Simulation summary

| Crystal | Space group | Method | Result |
|---|---|---|---|
| Mg3 N4 Sr1 Ti1 | Cm, monoclinic | r2SCAN | hole mass (along b) 1.1 m_e; hole mass (at 9° from c) 1.3 m_e; hole mass (at 9° from the normal to the bc plane) 3.3 m_e |
| 2H-vanadium diselenide | - | r2SCAN+rVV10 shifted to the HSE06 gap | refractive index at long wavelengths 3.92; electronic permittivity 15.4; refractive index at 589 nm 3.94; birefringence at long wavelengths 0.717; birefringence at 589 nm 0.840; onset of direct absorption at 1 per μm 0.89 eV |
| Ba2YMoO6 | I4/mmm | r2SCAN+U | electron density of states mass 2.1 m_e; effective density of conduction states at 300 K 7.7e+19 per cm³; distance to the next conduction band of its spin 0.09 eV; hole mass 6.5 m_e; hole density of states mass 8.3 m_e; effective density of valence states at 300 K 6e+20 per cm³ |
| Cs2 Ge1 Te4 | Pnma, orthorhombic | r2SCAN+rVV10 | electron density of states mass 0.80 m_e; effective density of conduction states at 300 K 1.8e+19 per cm³; distance to the next conduction band 0.35 eV; hole mass 1.3 m_e; hole density of states mass 2.3 m_e; effective density of valence states at 300 K 8.7e+19 per cm³ |